{"formula": "Ir3CuZn4", "sg": "I4/mmm", "case": "(100) surface, 8.4 Å film", "xc": "r2SCAN", "surface formation energy [J m⁻²]": 1.76}
{"formula": "Ag4LaMg5", "sg": "P4/mmm, no. 123", "case": "(101)-oriented surface, 9.7 Å slab", "xc": "r2SCAN", "surface formation energy [J m⁻²]": 0.99}